Simulation summary

Crystal  Symmetry  Theory  Magnetic moment [μB/atom]
WMoS8  P-1  r²SCAN+D4  0.0
CuLa2O5Y  #157  r2SCAN  0.0